First-principles data

With r²SCAN+rVV10, we obtain for amorphous Zr60Bi40 oxide (remark: a learned potential made the glass; this method failed its lab check; its conductivities tend to be low) a harmonic Allen-Feldman heat conductivity at room temperature of 0.717 W/(m·K) and an α(300 K) of 0.315 mm²/s.
With r²SCAN+rVV10, we obtain for non-crystalline zirconium tantalum lutetium oxide (Zr0.72Ta0.21Lu0.07O2.07) (remark: a learned potential made the glass; this method failed its lab check; its conductivities tend to be low) a harmonic Allen-Feldman heat conductivity at room temperature of 0.916 W/(m·K) and an α(300 K) of 0.372 mm²/s.
Calculations on non-crystalline Si29.8Al9.9O32N28.3 with r²SCAN+rVV10 (remark: a learned potential made the glass; this method failed its lab check; its conductivities tend to be low) yield a harmonic Allen-Feldman heat conductivity at room temperature of 1.22 W/(m·K) and an α(300 K) of 0.594 mm²/s.
With r²SCAN+rVV10, we obtain for non-crystalline Te-As-Ge (30 at.% As and 26 at.% Ge, balance Te) (remark: a learned potential made the glass; this method failed its lab check; its conductivities tend to be low) a harmonic Allen-Feldman heat conductivity at room temperature of 0.143 W/(m·K) and an α(300 K) of 0.111 mm²/s.
With r²SCAN+rVV10, we obtain for amorphous Si60Al40 oxynitride with 31% N (remark: a learned potential made the glass; this method failed its lab check; its conductivities tend to be low) a harmonic Allen-Feldman heat conductivity at room temperature of 1.21 W/(m·K) and an α(300 K) of 0.573 mm²/s.
Calculations on non-crystalline aluminum strontium titanium oxide (Al0.5Sr0.32Ti0.18O1.43) with r²SCAN+rVV10 (remark: a learned potential made the glass; this method failed its lab check; its conductivities tend to be low) yield a harmonic Allen-Feldman heat conductivity at room temperature of 0.831 W/(m·K) and an α(300 K) of 0.388 mm²/s.
With r²SCAN+rVV10, we obtain for amorphous Sn34Ga28Zn26Si12 oxide (remark: a learned potential made the glass; this method failed its lab check; its conductivities tend to be low) a harmonic Allen-Feldman heat conductivity at room temperature of 0.756 W/(m·K) and an α(300 K) of 0.307 mm²/s.
With r²SCAN+rVV10, we obtain for non-crystalline Ti-La-Nb-O (cation ratio Ti:La:Nb = 79:13:8) (remark: a learned potential made the glass; this method failed its lab check; its conductivities tend to be low) a harmonic Allen-Feldman heat conductivity at room temperature of 1.07 W/(m·K) and an α(300 K) of 0.417 mm²/s.